r²SCAN run on amorphous oxide with a metal composition of In:Ga:Zn = 1:1:2, H atom (neighbours Zn at 1.61 Å (which has 3 O), Zn at 2.21 Å (4 O), In at 2.34 Å (6 O); nearest O at 2.34 and 2.52 Å) at an O vacancy with one H 4.3 Å away (charge 0; as H on metal; the missing O was bonded to 2 In and 2 Zn; the metals nearest to the vacant site are Zn at 1.9 Å, In at 2.1 Å, Zn at 2.2 Å, Zn at 2.6 Å and Zn at 3.2 Å) (remark: not checked against measurements; a learned potential made the glass; it may ionize in a larger cell; this form is never the stable one in HSE06) finished: ¹H a_iso = 34.4 MHz, smallest-magnitude principal value of the ¹H hyperfine tensor = 33.6 MHz, principal hyperfine parameter Aii of ¹H (second largest in magnitude) = 33.8 MHz, largest-magnitude eigenvalue of the ¹H hyperfine matrix = 35.9 MHz
r²SCAN run on amorphous InGaZnO4 of low density (5.53 g/cm³), H atom (neighbours Ga at 1.66 Å (which has 3 O), Zn at 1.83 Å (3 O); nearest O at 2.65 and 2.75 Å) at an O vacancy holding one H (charge 0; as H on metal; the missing O was bonded to 1 In, 1 Ga and 1 Zn; nearest metals Ga at 1.7 Å, Zn at 2.2 Å, In at 2.6 Å, Zn at 3.1 Å and Zn at 3.5 Å) (remark: not checked against measurements; a learned potential made the glass; this form is never the stable one in HSE06) finished: ¹H a_iso = 22.8 MHz, smallest-magnitude principal value of the ¹H hyperfine tensor = 20.2 MHz, principal hyperfine parameter Aii of ¹H (second largest in magnitude) = 20.6 MHz, largest-magnitude eigenvalue of the ¹H hyperfine matrix = 27.5 MHz